DFT results

Mo3PtGeSi3 in P4mm; r2SCAN+SOC; near-Fermi-level density of states (DOS, window half-width ≈ 0.2 eV) 0.677 states/eV per atom
Ba4PtP in P2/m, (010) plane strained biaxially by -0.5%; HSE06; near-Fermi-level density of states (DOS, window half-width ≈ 0.2 eV) 0.525 states/eV per atom
ordered Al0.75Ga0.25O in P1; HSE06; calculated bandgap energy 3.38 eV
Zr2N2Se in P6_3/mmc, pressure: 4 GPa; mBJ; calculated bandgap energy 0.91 eV
AgCu2VSe4 in P-42m; PBEsol; formation energy per atom -0.41 eV atom⁻¹
ordered Al0.25In0.75P0.75Sb0.25 in Pm, +1.2% [100] uniaxial strain; r²SCAN; lattice parameter a 6.016 Å; b-axis lattice constant 4.180 Å; c 8.424 Å; calculated density 4.594 g/cm3; mean nearest-neighbour (NN) spacing 2.511 Å; distance from indium to the closest atom in its first coordination shell 2.559 Å
MnGa2In6 in P-62m; MACE-MPA-0 (machine-learned potential) (remark: doubtful: it relaxed to a cell whose proportions differ from the given one's by over 8%); atomic volume 23.2 Å^3/atom
hexagonal tantalum diboride; r²SCAN; electron-phonon resistivity at 300 K 12.0 uOhm cm [experimental value: resistivity = 37.4 μΩ cm (293 K)]